Formula; Symmetry; Method; Result
YAg6F12; R-3; DFT (r2SCAN); "modulus of rigidity (G) 12.6 GPa; Young's modulus (Y) 35.5 GPa; Poisson coefficient 0.40; crystallographic density Dx 5.52 g/cm^3; B 58.6 GPa; universal anisotropic index 0.40"
Hf3Mo2Ga3; P63/mcm; DFT (r2SCAN); calculated band-gap energy 0.0 eV